DFT results

Crystal	Space group	System	Method	Remark	Result
Ca₄In₂PdPt₃	P1, triclinic	-	PBEsol	-	volume 22.1 Å^3/atom
O₇P₂Sr₂ (110) surface	C2/m, monoclinic	11.4 Å film	r2SCAN	-	VBM depth below vacuum 5.89 eV
Cl₆LiTiTl₂ (10-10) surface	R-3, rhombohedral	8.0 Å film	PBEsol	-	theoretical energy band gap 0.00 eV
Hf₆MnPd₄Ti	I4mm, tetragonal	-	SevenNet-0 (machine-learned potential)	not the ground state	volume 18.5 Å^3/atom
B₂Ta₃	P4/mbm, tetragonal	substitutional Zr on the Ta site (12-fold site), 1 in 24	r2SCAN	-	substitution energy 1.09 eV
SeSnTe	Pnma, orthorhombic	-	PET-MAD-S 1.6 (machine-learned potential)	-	formation energy per atom -0.23 eV per atom
K2CdGeSe4	I-4	(100) surface, 7.5 Å film	HISS	-	electron affinity (EA) 3.48 eV
AlRh₅	Cmmm, orthorhombic	-	BEEF-vdW	-	near-Fermi-level density of states (DOS, window half-width ≈ 0.2 eV) 1.160 states/eV per atom
Ba₄ClSbTe₂	I4/mmm, tetragonal	-	PBEsol	-	volume 40.4 Å^3/atom
PdRu₃Si₃Zr₂ (010) surface	Amm2, orthorhombic	10.9 Å film	r2SCAN+D3(BJ)	-	near-Fermi-level density of states (DOS, window half-width ≈ 0.2 eV) 0.570 states/eV per atom
AsIn₂N	P1, triclinic	neutral As interstitial, 24-atom cell	HSE06	-	theoretical highest occupied to lowest unoccupied eigenvalue gap 0.000 eV
Al₂Cu₄Ti₃ (11-20) surface	P-3m1, trigonal	6.4 Å film	HSE06	-	vacuum work function 4.20 eV
Cs3IrF6	C2/m	neutral O interstitial, 30-atom cell	r2SCAN+D3(BJ)-ATM	doubtful: differences from other cells or methods may come from unequal k-meshes, smearings or other settings	maximum spin magnetic moment on a single atom 0.744 Bohr magnetons
AlGaMgTe₄	C2, monoclinic	-	revTPSS	-	theoretical energy band gap 1.65 eV
CoCuTi₆ (100) surface	I4/mmm, tetragonal	10.5 Å film	PBEsol	-	vacuum work function 4.02 eV
Ta₂TiW₄	C2/m, monoclinic	-	EAM (force field)	-	volume 16.6 Å^3/atom